Calculated properties

Within hybrid DFT (HSE06), a defect pair of Cl incorporated on the O sublattice and interstitial F in m-zirconium dioxide (charge -1, spin 1/2, on the O site with 3 Zr at a mean 2.09 Å, about C1 symmetry, nucleus: Cl with 4 Zr at 2.48 to 2.85 Å, 5 O at 2.54 to 2.82 Å and 1 F at 2.55 Å, part of the defect, 2.48 Å from the atom with the most spin) (remark: the sign means little, as η is near 1) is found to have a quadrupole coupling eQVzz/h of ³⁵Cl of -11.6 MHz and a field-gradient asymmetry η of 1.